Computed values

Sc2GeO5 [C2/c] (-1% uniaxial strain along [010]) was studied in DFT-PBEsol, where its low-frequency dielectric constant equals 12. Within DFT-PBEsol, GaAl3P4 [Pmm2] (+1.5% biaxial strain in the (100) plane) is found to have a low-frequency dielectric constant of 11. Within DFT-PBEsol, RbAlAsH [P6_3mc] is found to have a low-frequency dielectric constant of 9. Ag2MgZrSeS3 [Pm] was studied in DFT-PBEsol (remark: doubtful), where its low-frequency dielectric constant equals 34.